- Sc6O [P-31m], (11-21) surface: r2SCAN+rVV10 WF 3.42 eV
- Ti2TcCo [Fm-3m]: r2SCAN modulus of rigidity 99 GPa, Young's modulus 253 GPa
- BaCa2Cl6 [P-31m]: G0W0@r2SCAN calculated G0W0 band gap 8.75 eV
- Mg7NiO8 [P4/mmm]: r2SCAN K0 171 GPa